Calculated properties

crystal, space group, case, functional, remark, formation enthalpy [eV]
Sc2FeAg, No. 123, "neutral silver self-interstitial (Ag_i), 32-atom supercell, referenced to the pure elements", PET-OMat-S (machine-learned potential), -, 2.2
ScZr2Au6, No. 12, "neutral scandium on the zirconium site (Sc_Zr), 27-atom supercell, referenced to the pure elements", DFT-HSE06, doubtful: it includes the strain energy of another functional's geometry, -0.6
I (iodine), No. 13, "neutral hydrogen interstitial (H_i), 32-atom supercell, referenced to the pure elements", rVV10, -, 0.8
Rh3NiAl6, P3m1, "neutral Ni-on-Rh antisite (site 2 of 3), 30-atom cell, from the pure elements", DFT (LDA), doubtful: it includes the strain energy of another functional's geometry, 0.5
Pd4Au3Al, No. 139, "neutral gold on the aluminum site (Au_Al), 32-atom supercell, referenced to the pure elements", OFR2, doubtful: it includes the strain energy of another functional's geometry, 2.1
NaAgN2O4, Fdd2, "neutral N vacancy (site 2 of 2), 32-atom cell, from the pure elements", WC, doubtful: it includes the strain energy of another functional's geometry, 1.6
ScPt2Zn3, No. 191, "neutral zinc on the platinum site (Zn_Pt), 36-atom supercell, referenced to the pure elements", r2SCAN+SOC, -, 0.8
HfZr12Al3, No. 123, "neutral hafnium on the aluminum site (Hf_Al) (site 1 of 2), 32-atom supercell, referenced to the pure elements", DFT-PBEsol, -, 1.8
GeSi7, No. 13, "neutral germanium self-interstitial (Ge_i), supercell of 32 atoms, under silicon-rich conditions", MS0, doubtful: it includes the strain energy of another functional's geometry, 4.1
Zn3InAlSe6, No. 146, "neutral selenium vacancy (V_Se) (next to 1 Al, 1 In and 1 Zn), 33-atom supercell, referenced to the pure elements", DFT-PBEsol, -, 2.3
Ca2Pt4Zn3Sn, No. 115, "neutral calcium vacancy (V_Ca), 30-atom supercell, referenced to the pure elements", PET-MAD-S 1.6 (machine-learned potential), -, 3.8
Ba3Cu3Si2, No. 166, "neutral barium vacancy (V_Ba) (14-fold site), 32-atom supercell, referenced to the pure elements", r2SCAN+SOC, doubtful: it includes the strain energy of another functional's geometry, 0.3
IrNi3Si4, R3, "neutral Ni vacancy, 32-atom cell, from the pure elements", DFT-r2SCAN, -, 0.9
Hf3Ti2In3, No. 193, "neutral hafnium on the titanium site (Hf_Ti), 32-atom supercell, referenced to the pure elements", DFT-PBEsol, -, 0.2
Sn4SiGe3, No. 25, "neutral germanium vacancy (V_Ge) (next to 2 Ge and 2 Sn), 32-atom supercell, referenced to the pure elements", DFT-HSE06, doubtful: it includes the strain energy of another functional's geometry, 1.4
LaNiRuGe2, No. 119, "neutral germanium on the ruthenium site (Ge_Ru), 25-atom supercell, referenced to the pure elements", vdW-DF2, doubtful: it includes the strain energy of another functional's geometry, 1.5